First-principles data

* K$_2$PtNpO$_6$ [No. 139]: DFT (r2SCAN) platinum site moment 0.48 Bohr magnetons, neptunium site moment -0.42 Bohr magnetons
* Sr2YPd4Sn3 [P-4m2]: DFT (r2SCAN) abs. cross section per particle volume (small sphere in water, 400–700 nm) 26 μm²/μm³, abs. cross section per particle volume (small sphere in water, 700–1350 nm) 7.9 μm²/μm³
* Fe$_5$Al$_2$SiB$_2$ [No. 6]: DFT (r2SCAN) μ_0M_s 0.049 T, P(E$_F$) -11 %
* Ag$_2$SbO$_4$ [No. 91]: hybrid DFT (HSE06) calculated E$_g$ 1.33 eV
* Cr2MnAl [Immm]: DFT (r2SCAN) mean atomic volume 13.9 A^3/atom
* Y$_5$Ni$_2$Si [No. 140]: DFT (r2SCAN) real part of the dielectric constant at a wavelength of 633 nm -3.3, ε$_2$ at 633 nm 18
* AgAlSiS$_4$ [No. 82]: r²SCAN + spin-orbit coupling r²SCAN energy gap with spin-orbit interaction 3.33 eV
* AgNiTiS$_3$ [No. 11]: DFT (r2SCAN) electron occupation of the 4d subshell per silver atom 9.8, mean energy of the filled silver 4d states measured from the Fermi level -4.04 eV, electron occupation of the 3d subshell per nickel atom 8.7, mean energy of the filled nickel 3d states measured from the Fermi level -2.14 eV, electron occupation of the 3d subshell per titanium atom 2.7, mean energy of the filled titanium 3d states measured from the Fermi level -3.01 eV
* ScTiCu$_4$Ga$_2$ [No. 123]: DFT (r2SCAN) mean atomic volume 13.8 A^3/atom
* Y$_6$C$_3$S$_2$ [No. 12]: DFT (r2SCAN) mean atomic volume 20.4 A^3/atom
* TlCr$_4$VS$_8$ [No. 8]: DFT (r2SCAN) hole effective mass along b 1.7 m_0, hole effective mass at 24° from [101] 22 m_0
* La$_4$NiZn$_3$ [No. 123]: DFT (r2SCAN) wavelength of the reflectance dip 620 nm, reflectivity at the dip wavelength 57 %
* YFe$_3$CoB [No. 191]: DFT (r2SCAN) enthalpy of formation -0.17 eV per atom
* La6Ga2Sn [Immm]: DFT (r2SCAN) Curie–Weiss temperature 10 K
* PdTeSe [P3m1]: r²SCAN+rVV10 plasma energy ħω_p 5.01 eV, v$_F$,rms 6.99 ×10⁵ m/s, resistivity–mean free path product (ρλ) 14.6 ×10⁻¹⁶ Ω m², minimum unscreened plasma frequency 4.62 eV, maximum plasma energy ħω_p 5.19 eV, best-axis ρλ 13.8 ×10⁻¹⁶ Ω m²
* AgTe$_3$ [No. 139]: r²SCAN+rVV10 abs. cross section per particle volume (small sphere in water, 400–700 nm) 17 μm²/μm³, abs. cross section per particle volume (small sphere in water, 700–1350 nm) 1.8 μm²/μm³
* KTlSiF6 [P312]: r²SCAN + spin-orbit coupling spin splitting of the valence band 0.00 meV, SOC-induced conduction-band spin splitting 0.00 meV
* Sc2Si3 [Fdd2]: DFT (r2SCAN) (remark: metallic, and in good metals electrons carry most of the heat) κ$_e$ (Wiedemann–Franz, 300 K) 15 W m-1 K-1, Pugh's ductility index (B/G) 1.96, speed of sound (longitudinal) 7.20 km s⁻¹, shear wave velocity 3.97 km s⁻¹, average sound speed v$_{avg}$ 4.42 km s⁻¹, Debye temperature 517 K, glass limit of κ$_{lat}$ 1.3 W m-1 K-1
* YMg$_2$Au$_2$Zn$_2$ [No. 166]: DFT (r2SCAN) interband ε$_2$ at 3 eV 7.9, interband ε$_2$ at 5 eV 7.5
* CaCoNiAs$_2$ [No. 119]: r²SCAN + spin-orbit coupling local orbital moment on Co for spin quantisation along the c axis 0.065 Bohr magnetons, local orbital moment on Ni for spin quantisation along the c axis 0.027 Bohr magnetons, cobalt orbital moment m$_{orb}$ for S ∥ a 0.052 Bohr magnetons, nickel orbital moment m$_{orb}$ for S ∥ a 0.009 Bohr magnetons
* La$_5$Te$_5$S$_2$ [No. 12]: r²SCAN+rVV10 mean Bader charge on lanthanum atoms 1.75 e, mean Bader charge on tellurium atoms -1.22 e, mean Bader charge on sulfur atoms -1.32 e
* PdPt$_2$Au$_9$ [No. 123]: DFT (r2SCAN) reflectance at a wavelength of 450 nm 54 %, reflectance at a wavelength of 550 nm 52 %, reflectance at a wavelength of 633 nm 60 %, reflectance at a wavelength of 650 nm 62 %
* ScAl2Si [I4/mmm]: DFT (r2SCAN) mean Bader charge on scandium atoms 1.35 e, mean Bader charge on aluminum atoms -0.01 e, mean Bader charge on silicon atoms -1.33 e
* CaMg6Ag6 [Immm]: DFT (r2SCAN) real part of the dielectric constant at a wavelength of 633 nm -19, ε$_2$ at 633 nm 6.0
* ZrNbFe4 [F-43m]: DFT (r2SCAN) rigidity modulus 87.5 GPa, modulus of elasticity 220 GPa, Poisson's ratio ν 0.26, ρ$_{calc}$ 7.89 g/cm^3, B 151 GPa, universal elastic anisotropy index 0.05
* Na4Tl3InO8 [R-3m]: DFT (r2SCAN) energy above the ground-state hull 4 meV per atom, cohesive energy (E$_{coh}$) 3.60 eV per atom, ρ$_{calc}$ 7.47 g/cm^3, heat of formation with spin-orbit effects included -1.357 eV per atom
* Ca$_2$NpF$_8$ [No. 139]: DFT (r2SCAN) enthalpy of formation -4.11 eV per atom
* NiGeTeO6 [P-31c]: r²SCAN+U rigidity modulus 82.5 GPa, modulus of elasticity 211 GPa, Poisson's ratio ν 0.28, ρ$_{calc}$ 6.19 g/cm^3, B 150 GPa, universal elastic anisotropy index 0.48
* Mn$_2$CuAl [No. 99]: DFT (r2SCAN) minimum Cu–Al interatomic distance 2.56 angstrom, d$_{NN}$(Mn–Mn) 2.57 angstrom
* LaGaO2S [P4mm]: DFT (r2SCAN) absolute value of the nuclear quadrupole coupling constant of gallium 1.15 MHz, max. NQR freq. (Ga) 0.576 MHz, principal EFG component V$_{zz}$ at the O site 8.23 ×10²¹ V/m², asymmetry parameter of the electric field gradient at O 0.55, absolute value of the nuclear quadrupole coupling constant of oxygen 5.09 MHz, max. NQR freq. (O) 1.45 MHz
* Ba$_2$Eu$_2$Sb$_2$O [No. 139]: r²SCAN+rVV10 ⟨V$_{Bader}$⟩(Ba) 30.4 Å³, ⟨V$_{Bader}$⟩(Eu) 20.5 Å³, ⟨V$_{Bader}$⟩(Sb) 51.6 Å³, ⟨V$_{Bader}$⟩(O) 15.5 Å³
* CoNiAs [No. 129]: DFT (r2SCAN) Co-3d N(E$_F$) per eV per Co atom 0.33, Ni-3d N(E$_F$) per eV per Ni atom 0.32, As-4s N(E$_F$) per eV per As atom 0.011, As-4p N(E$_F$) per eV per As atom 0.12